r²SCAN run on amorphous Ga-Zn mixed oxide with a molar Ga-to-Zn ratio of 1:5, Zn atom (bonded to 4 O; 3.26 Å from the defect) at an O vacancy holding one H (charge +1; as H on metal; the missing O was bonded to 5 Zn; nearest metals Zn at 1.9 Å, Zn at 2.3 Å, Zn at 2.3 Å, Zn at 2.4 Å and Zn at 2.7 Å) (remark: such values missed their lab check; a learned potential made the glass) finished: ⁶⁷Zn quadrupolar coupling constant C_Q = 29.8 MHz, electric field gradient asymmetry parameter = 0.15